Relaxed structures from a DFT study of SiH3SiHSiH3 adsorbed on Si-terminated tetragonal WSi2(112) precovered with 9.6 CO per nm²

They can include metastable forms and reference structures, such as a clean host or a free molecule. Learned potentials proposed many of the starting structures, and made any amorphous part.

A slab (C12H7O12Si63W24), relaxed in rev-vdW-DF2 with the first 48 atoms held:
118
Lattice="12.8777 0 0 -3.2607 9.6582 0 0 0 27.5" pbc="T T F"
Si 3.079 3.092 6
Si 9.518 3.092 6
Si -0.154 6.311 6
Si 6.285 6.311 6
Si 3.051 9.531 6
Si 9.49 9.531 6
Si 5.51 2.3 6.67
Si 11.949 2.3 6.67
Si 2.276 5.519 6.67
Si 8.715 5.519 6.67
Si -0.957 8.739 6.67
Si 5.482 8.739 6.67
W 1.479 1.485 7.322
W 7.918 1.485 7.322
W 4.685 4.705 7.322
W 11.124 4.705 7.322
W 1.451 7.924 7.322
W 7.89 7.924 7.322
Si 3.887 0.671 7.973
Si 10.326 0.671 7.973
Si 0.654 3.89 7.973
Si 7.093 3.89 7.973
Si 3.86 7.109 7.973
Si 10.299 7.109 7.973
Si 3.085 3.098 8.643
Si 9.524 3.098 8.643
Si -0.148 6.317 8.643
Si 6.29 6.317 8.643
Si 3.057 9.537 8.643
Si 9.496 9.537 8.643
W 5.493 2.283 9.294
W 11.932 2.283 9.294
W 2.26 5.503 9.294
W 8.699 5.503 9.294
W -0.973 8.722 9.294
W 5.465 8.722 9.294
Si 1.462 1.468 9.946
Si 7.901 1.468 9.946
Si 4.668 4.688 9.946
Si 11.107 4.688 9.946
Si 1.435 7.907 9.946
Si 7.874 7.907 9.946
Si 3.893 0.676 10.616
Si 10.332 0.676 10.616
Si 0.66 3.896 10.616
Si 7.099 3.896 10.616
Si 3.866 7.115 10.616
Si 10.304 7.115 10.616
W 3.095 3.066 11.299
W 9.52 3.115 11.332
W -0.191 6.348 11.339
W 6.287 6.283 11.325
W 9.475 9.485 11.309
W 3.04 9.555 11.298
Si 5.453 2.372 11.868
Si -0.978 8.745 11.949
Si 2.251 5.488 12.014
Si 8.7 5.491 11.97
Si 5.461 8.685 11.954
Si 11.911 2.252 12.095
Si 8.063 1.466 12.445
Si 1.45 7.96 12.565
Si 1.439 1.478 12.656
Si 4.677 4.676 12.678
Si 11.148 4.662 12.691
Si 7.845 7.886 12.652
W 0.682 3.872 13.16
W 3.815 7.164 13.215
W 10.306 0.607 13.262
W 3.934 0.71 13.272
W 7.149 3.876 13.269
W 10.297 7.178 13.377
Si 6.291 1.195 13.871
Si 2.949 3.061 13.892
Si -0.263 6.222 13.9
Si 6.045 6.286 13.916
Si 9.393 9.56 13.886
Si 9.56 2.909 13.991
Si 8.661 5.575 14.548
Si 4.793 9.17 14.492
Si -0.876 8.889 14.649
Si 2.224 8.527 14.841
C 0.978 5.219 14.945
Si 2.711 5.881 15.013
C 1.062 0.528 15.078
C 10.604 0.194 15.2
C 3.957 1.162 15.232
C 6.959 3.544 15.254
C 3.63 4.207 15.421
C 9.836 4.359 15.388
C 10.163 7.278 15.382
C 7.27 6.495 15.482
Si 0.057 3.01 15.638
O 1.201 1.612 15.801
C 0.516 8.085 15.869
O 0.653 4.56 16.144
C 3.735 9.168 16.165
O 4.316 3.889 16.344
O 7.544 9.596 16.324
O 4.048 1.288 16.389
O 6.953 3.396 16.406
O 10.393 4.355 16.451
O 10.117 7.323 16.545
O 6.95 6.834 16.586
H 8.981 1.835 16.875
C 2.804 6.326 16.953
O 0.43 7.641 16.983
O 3.74 9.423 17.321
Si 11.959 2.523 17.802
O 3.113 6.287 18.044
H -2.648 9.372 18.145
Si 9.708 1.949 18.175
H -0.691 3.863 18.437
Si 0.595 1.038 18.829
H 1.973 1.617 18.806
H 9.61 0.653 18.905
H 9.065 3.034 18.973
H 0.175 0.84 20.251

A slab (C12H7O12Si63W24), relaxed in rev-vdW-DF2 with the first 48 atoms held:
118
Lattice="12.8777 0 0 -3.2607 9.6582 0 0 0 27.5" pbc="T T F"
Si 3.079 3.092 6
Si 9.518 3.092 6
Si -0.154 6.311 6
Si 6.285 6.311 6
Si 3.051 9.531 6
Si 9.49 9.531 6
Si 5.51 2.3 6.67
Si 11.949 2.3 6.67
Si 2.276 5.519 6.67
Si 8.715 5.519 6.67
Si -0.957 8.739 6.67
Si 5.482 8.739 6.67
W 1.479 1.485 7.322
W 7.918 1.485 7.322
W 4.685 4.705 7.322
W 11.124 4.705 7.322
W 1.451 7.924 7.322
W 7.89 7.924 7.322
Si 3.887 0.671 7.973
Si 10.326 0.671 7.973
Si 0.654 3.89 7.973
Si 7.093 3.89 7.973
Si 3.86 7.109 7.973
Si 10.299 7.109 7.973
Si 3.085 3.098 8.643
Si 9.524 3.098 8.643
Si -0.148 6.317 8.643
Si 6.29 6.317 8.643
Si 3.057 9.537 8.643
Si 9.496 9.537 8.643
W 5.493 2.283 9.294
W 11.932 2.283 9.294
W 2.26 5.503 9.294
W 8.699 5.503 9.294
W -0.973 8.722 9.294
W 5.465 8.722 9.294
Si 1.462 1.468 9.946
Si 7.901 1.468 9.946
Si 4.668 4.688 9.946
Si 11.107 4.688 9.946
Si 1.435 7.907 9.946
Si 7.874 7.907 9.946
Si 3.893 0.676 10.616
Si 10.332 0.676 10.616
Si 0.66 3.896 10.616
Si 7.099 3.896 10.616
Si 3.866 7.115 10.616
Si 10.304 7.115 10.616
W 3.088 3.083 11.29
W 9.527 3.122 11.331
W -0.182 6.337 11.343
W 6.263 6.284 11.332
W 3.056 9.53 11.314
W 9.471 9.492 11.31
Si 5.438 2.371 11.84
Si 8.713 5.499 11.926
Si -0.986 8.749 11.935
Si 5.466 8.683 11.949
Si 2.254 5.489 11.958
Si 11.924 2.257 12.072
Si 8.076 1.474 12.418
Si 1.43 7.938 12.61
Si 1.445 1.481 12.683
Si 4.685 4.636 12.73
Si 11.152 4.657 12.707
Si 7.837 7.894 12.678
W 0.71 3.896 13.195
W 10.296 0.614 13.258
W 3.954 0.683 13.268
W 7.157 3.883 13.273
W 3.841 7.144 13.41
W 10.272 7.19 13.36
Si 6.279 1.305 13.835
Si 2.991 3.013 13.905
Si 6.238 6.267 13.886
Si -0.306 6.386 13.933
Si 9.397 9.583 13.9
Si 9.588 2.901 14.019
Si 8.743 5.535 14.515
Si 4.756 9.402 14.494
Si 2.386 5.502 14.553
Si -0.896 8.939 14.671
Si 2.102 8.575 14.874
C 0.649 5.248 15.024
C 1.021 0.542 15.117
C 10.606 0.13 15.171
C 3.97 1.22 15.218
C 6.791 3.592 15.241
C 4.388 6.912 15.338
C 10.214 7.237 15.373
C 3.356 4.195 15.535
C 9.772 4.286 15.467
Si -0.032 2.981 15.637
C 7.449 6.443 15.575
O 1.192 1.652 15.809
C 0.457 8.154 15.941
C 3.57 9.405 16.131
O 0.361 4.568 16.203
O 7.536 9.488 16.286
O 4.085 1.408 16.366
O 6.643 3.471 16.385
O 4.571 6.785 16.484
O 10.216 7.244 16.537
O 3.854 4.003 16.593
O 10.168 4.258 16.6
H 8.893 1.757 16.715
O 7.214 6.76 16.689
O 0.348 7.712 17.047
O 6.753 0.141 17.241
Si 11.819 2.388 17.771
Si 9.56 1.798 18.059
H -2.719 9.262 18.055
H -0.851 3.71 18.448
H 9.42 0.463 18.705
Si 0.471 0.905 18.776
H 1.829 1.526 18.806
H 8.878 2.842 18.877
H 0.011 0.66 20.178

A slab (C12H7O12Si63W24), relaxed in rev-vdW-DF2 with the first 48 atoms held:
118
Lattice="12.8777 0 0 -3.2607 9.6582 0 0 0 27.5" pbc="T T F"
Si 3.079 3.092 6
Si 9.518 3.092 6
Si -0.154 6.311 6
Si 6.285 6.311 6
Si 3.051 9.531 6
Si 9.49 9.531 6
Si 5.51 2.3 6.67
Si 11.949 2.3 6.67
Si 2.276 5.519 6.67
Si 8.715 5.519 6.67
Si -0.957 8.739 6.67
Si 5.482 8.739 6.67
W 1.479 1.485 7.322
W 7.918 1.485 7.322
W 4.685 4.705 7.322
W 11.124 4.705 7.322
W 1.451 7.924 7.322
W 7.89 7.924 7.322
Si 3.887 0.671 7.973
Si 10.326 0.671 7.973
Si 0.654 3.89 7.973
Si 7.093 3.89 7.973
Si 3.86 7.109 7.973
Si 10.299 7.109 7.973
Si 3.085 3.098 8.643
Si 9.524 3.098 8.643
Si -0.148 6.317 8.643
Si 6.29 6.317 8.643
Si 3.057 9.537 8.643
Si 9.496 9.537 8.643
W 5.493 2.283 9.294
W 11.932 2.283 9.294
W 2.26 5.503 9.294
W 8.699 5.503 9.294
W -0.973 8.722 9.294
W 5.465 8.722 9.294
Si 1.462 1.468 9.946
Si 7.901 1.468 9.946
Si 4.668 4.688 9.946
Si 11.107 4.688 9.946
Si 1.435 7.907 9.946
Si 7.874 7.907 9.946
Si 3.893 0.676 10.616
Si 10.332 0.676 10.616
Si 0.66 3.896 10.616
Si 7.099 3.896 10.616
Si 3.866 7.115 10.616
Si 10.304 7.115 10.616
W 9.508 3.046 11.326
W 6.274 6.298 11.289
W 3.038 9.523 11.315
W 9.481 9.531 11.298
W 3.085 3.107 11.357
W -0.169 6.313 11.357
Si 8.794 5.425 11.827
Si 5.498 2.278 11.933
Si 11.966 2.281 11.938
Si 5.394 8.747 11.921
Si 2.249 5.516 11.952
Si -0.993 8.758 11.985
Si 7.771 8.073 12.329
Si 4.687 4.748 12.587
Si 7.919 1.489 12.711
Si 1.451 7.931 12.663
Si 11.085 4.638 12.758
Si 1.413 1.443 12.905
W 3.952 0.647 13.323
W 10.332 0.711 13.348
W 7.085 3.933 13.336
W 0.642 3.976 13.346
W 10.268 7.08 13.274
W 3.912 7.153 13.373
Si 7.726 6.293 13.811
Si 3.021 3.033 13.934
Si -0.242 6.363 13.913
Si 9.204 9.226 13.883
Si 3.075 9.654 13.887
Si 9.483 3.127 13.954
Si 6.12 8.011 14.426
C 0.816 0.669 14.643
Si 5.344 2.533 14.574
Si 12.006 2.292 14.66
Si 2.466 5.481 14.656
Si 5.337 5.503 14.913
Si -1.227 8.91 14.883
C 10.035 6.434 15.156
C 4.069 0.286 15.297
C 9.986 0.565 15.342
C 7.58 3.957 15.292
C 3.623 7.808 15.261
C 0.505 4.07 15.359
C 1.085 6.608 15.444
C 6.514 1.35 15.611
O 0.265 1.499 15.642
C 10.657 3.197 15.684
C 3.777 4.905 16.038
C 6.238 6.997 16.093
O 9.9 6.104 16.261
O 4.365 0.21 16.439
O 7.751 4.032 16.442
O 3.524 8.025 16.408
O 9.896 0.526 16.502
O 0.462 4.163 16.524
O 0.92 7.1 16.516
O 7.149 1.233 16.587
O 10.433 3.494 16.806
H 2.556 2.215 16.879
H 9.706 8.726 17.058
O 3.684 4.604 17.189
O 6.694 7.003 17.187
Si -1.68 8.841 17.253
Si 2.066 1.369 18.008
H -0.976 5.834 18.257
H 0.838 1.976 18.598
Si -0.956 7.221 18.792
H 3.144 1.291 19.039
H 0.4 7.588 19.283
H -1.937 7.338 19.916

A slab (C12O12Si60W24), relaxed in rev-vdW-DF2 with the first 48 atoms held:
108
Lattice="12.8777 0 0 -3.2607 9.6582 0 0 0 27.5" pbc="T T F"
Si 3.079 3.092 6
Si 9.518 3.092 6
Si -0.154 6.311 6
Si 6.285 6.311 6
Si 3.051 9.531 6
Si 9.49 9.531 6
Si 5.51 2.3 6.67
Si 11.949 2.3 6.67
Si 2.276 5.519 6.67
Si 8.715 5.519 6.67
Si -0.957 8.739 6.67
Si 5.482 8.739 6.67
W 1.479 1.485 7.322
W 7.918 1.485 7.322
W 4.685 4.705 7.322
W 11.124 4.705 7.322
W 1.451 7.924 7.322
W 7.89 7.924 7.322
Si 3.887 0.671 7.973
Si 10.326 0.671 7.973
Si 0.654 3.89 7.973
Si 7.093 3.89 7.973
Si 3.86 7.109 7.973
Si 10.299 7.109 7.973
Si 3.085 3.098 8.643
Si 9.524 3.098 8.643
Si -0.148 6.317 8.643
Si 6.29 6.317 8.643
Si 3.057 9.537 8.643
Si 9.496 9.537 8.643
W 5.493 2.283 9.294
W 11.932 2.283 9.294
W 2.26 5.503 9.294
W 8.699 5.503 9.294
W -0.973 8.722 9.294
W 5.465 8.722 9.294
Si 1.462 1.468 9.946
Si 7.901 1.468 9.946
Si 4.668 4.688 9.946
Si 11.107 4.688 9.946
Si 1.435 7.907 9.946
Si 7.874 7.907 9.946
Si 3.893 0.676 10.616
Si 10.332 0.676 10.616
Si 0.66 3.896 10.616
Si 7.099 3.896 10.616
Si 3.866 7.115 10.616
Si 10.304 7.115 10.616
W 3.093 3.067 11.301
W 9.52 3.106 11.299
W 6.288 6.284 11.331
W -0.187 6.351 11.349
W 9.468 9.486 11.319
W 3.032 9.551 11.3
Si 5.451 2.369 11.881
Si 2.268 5.514 11.996
Si 8.7 5.5 11.991
Si -0.99 8.743 11.972
Si 5.459 8.68 11.956
Si 11.916 2.237 12.083
Si 8.04 1.46 12.434
Si 1.447 7.966 12.591
Si 1.42 1.439 12.696
Si 4.693 4.686 12.668
Si 11.154 4.672 12.653
Si 7.841 7.887 12.674
W 0.713 3.885 13.121
W 3.826 7.157 13.232
W 10.282 0.63 13.27
W 3.903 0.725 13.281
W 7.166 3.876 13.273
W 10.312 7.142 13.4
Si 6.273 1.126 13.864
Si 9.541 2.943 13.85
Si 2.994 3.091 13.859
Si -0.267 6.218 13.926
Si 6.088 6.248 13.936
Si 9.272 9.471 13.976
Si 4.833 9.143 14.494
Si 8.727 5.479 14.66
Si -0.982 8.996 14.714
Si 2.194 8.523 14.875
C 0.935 5.219 14.975
Si 2.679 5.875 15.024
C 0.825 0.446 15.209
C 3.846 1.204 15.233
C 7.065 3.4 15.244
C 10.422 0.737 15.281
Si 0.404 3.042 15.328
C 10.023 4.181 15.304
C 3.689 4.246 15.364
C 7.369 6.623 15.444
C 10.264 7.157 15.412
C 0.44 8.14 15.886
O 0.792 1.571 16.017
O 4.494 3.971 16.206
O 10.807 3.989 16.202
O 0.662 4.448 16.199
C 3.757 9.186 16.166
O 10.507 0.82 16.438
O 3.888 1.368 16.391
O 7.15 3.123 16.37
O 7.144 7.253 16.436
O 10.267 7.163 16.577
C 2.796 6.333 16.95
O 0.363 7.682 16.994
O 3.791 9.479 17.311
O 3.104 6.365 18.042
